First-principles data

compound	space group	system	theory	Poisson's ratio (Hill average)	longitudinal speed of sound in a polycrystal [km/s]	transverse speed of sound in a polycrystal [km/s]	elastic Debye temperature [K]	observed
rubidium fluoride	Fm-3m, No. 225	on the lattice of CsF	DFT-PBE	0.190	2.404	1.488	159.9	unstrained RbF (rock salt, Fm-3m): Poisson's ratio = 0.299 (295 K, Hill average of single-crystal constants, ultrasonic pulse), longitudinal speed of sound = 3.416 km/s (295 K, Hill average of single-crystal constants, ultrasonic pulse), transverse speed of sound = 1.82 km/s (polycrystal); unstrained RbF (rocksalt, Fm-3m): Debye temperature = 222 K (from elastic constants, zero-temperature value from experimental elastic constants)